According to r2SCAN+U, Sr2WO5 [#19] has a density ρ of 6.60 g/cc.